Calculated properties

Formula & Space group & Case & Functional & Remark & Theoretical energy band gap [eV] \\
\hline
MnVBaP$_2$ & I$\bar{4}$m2 & - & HSE06 & doubtful & 0.00 \\
discandium carbide (Sc$_2$C) & P$\bar{3}$m1 & -1.5% biaxial strain in the (0001) plane & HSE06 & - & 0.00 \\
Ni$_6$PdGe$_4$ & P3m1 & - & r2SCAN-L & - & 0.00 \\
Al$_3$MgSr & I$\bar{4}$m2 & - & HSE06 & - & 0.00 \\
NbTaCaBaO$_6$ & F$\bar{4}$3m & on the lattice of BaSrTaNbO6 & HSE06 & - & 0.00 \\
ZrW2CrC4 & R3m & - & PBEsol & - & 0.00 \\
MgCa$_4$SrSe$_6$ & C2/m & - & DSH & - & 3.71 \\
trigonal Ba1 O6 P1 W1 & P312, trigonal & - & r2SCAN & - & 0.00 \\
GaHgTiMg & Pmmm & - & vdW-DF-C09 & - & 0.00 \\
ZnSn$_2$PbSe$_4$ & Pmm2 & - & HSE06 & - & 0.00 \\
BaPbMo2O8 & I-4 & - & HSE06 & - & 4.61 \\
Ba3Ga2Ge2 & Immm & +2.4% biaxial strain in the (001) plane & LDA & - & 0.00 \\